Computed values

When CmSeCl [Pnma] is calculated with r2SCAN meta-GGA, the theoretical smallest direct gap is 1.76 eV.
When Er5S7 (erbium sulfide) [C2/m] is calculated with r2SCAN meta-GGA, the closest Er–S contact distance is 2.64 angstrom.